First-principles data

fluorite-type CoSi2 (Fm-3m) by GGA-PBEsol -> N(E) within ~0.2 eV of EF 0.343 states/eV per atom, Fermi velocity averaged over the Fermi surface 7.486 10⁵ m/s, modulus of rigidity (Hill average) 71.27 GPa, aggregate Young's modulus Y (VRH) 190.5 GPa, elastic stiffness constant C11 259.6 GPa, elastic stiffness constant C12 161.6 GPa; vs observed: Young's modulus = 160 GPa, C11 = 225 GPa (single crystal, 298 K, ultrasonic), C12 = 138 GPa (single crystal, 298 K, ultrasonic)
monoclinic Ag3Cu3Sn2 (Pm, no. 6), +3% biaxial strain in the (001) plane by GGA-PBE -> N(E) within ~0.2 eV of EF 0.296 states/eV per atom
D022 VPd3 (I4/mmm, no. 139) by GGA-PBE (remark: not the ground state) -> N(E) within ~0.2 eV of EF 0.853 states/eV per atom, Fermi velocity averaged over the Fermi surface 2.851 10⁵ m/s, spin polarization ratio near the Fermi energy 34.75 %, maximum atom-resolved spin moment 0.625 Bohr magnetons, free-carrier plasma energy averaged over all directions 4.060 eV, intraband plasma energy for polarisation parallel to the basal plane 4.306 eV
TiNbRu2 (P4/mmm), +1.2% shear strain between [110] and [001] by PBE+rVV10L -> N(E) within ~0.2 eV of EF 0.800 states/eV per atom, Fermi velocity averaged over the Fermi surface 3.287 10⁵ m/s